SnSi5(11-20) surface (P3m1), 8.0-Å-thick slab passivated with hydrogen; DFT-r2SCAN; ionization energy: 4.82 eV